{"formula": "non-polar Pbcn phase of HfO2 with 3.12% of the cations replaced by In and 3.12% by Nb", "case": "fully relaxed Hf30InNbO64 supercell, one special quasi-random structure", "xc": "DFT (LDA)", "remark": "not checked against measurements", "energy referenced to the polar Pca21 structure [meV per formula unit]": 113.2}
{"formula": "silicon (100)-(2×1) surface, dimer dangling bonds each saturated by one H", "case": "reaction Si-H* + MoCl5 → Si-MoCl4* + HCl (ligand exchange on a hydrogen-ended surface), 1.18 nm² supercell", "xc": "r2SCAN+rVV10", "remark": "not checked against measurements", "E_ads before reaction (negative = bound) [eV]": -0.72, "reaction energy from separated reactants to separated products [eV]": -0.27, "reaction energy to the adsorbed product state, referenced to the separated reactants, before desorption [eV]": -0.46, "desorption energy E_des (gaseous product) [eV]": 0.20}
{"formula": "a-Si3N4 with 4.3 NH2/nm² and 4.3 NH/nm²", "case": "tetrakis(dimethylamido)hafnium adsorbed on a full inhibitor layer of pivalic acid (bound by tBuCOOH + NH2* → C5H9O2* + NH3; 3.4 per nm²), less one molecule per cell,, 1.16 nm² supercell, gas pressure 10 Pa", "xc": "transition-state theory on r2SCAN+rVV10", "remark": "not checked against measurements; one patch of a glass that a learned potential made; the slab has a lower form; with estimated vibrations", "log10 of the equilibrium site occupancy (fraction of sites) by the intact molecule at 250 °C, neglecting reactions": -8.8}
{"formula": "4-layer stack of H-MoTe2 in AbA BcB CaC AbA stacking", "case": "bottom-up stacking notation, uppercase anions, clamped-ion calculation in an external out-of-plane field D/ε0 (up is positive)", "xc": "r2SCAN+rVV10", "remark": "not checked against measurements", "electronic polarizability per area α_⊥/ε_0 (from the slope of the potential step versus applied field) [Å]": 25.20}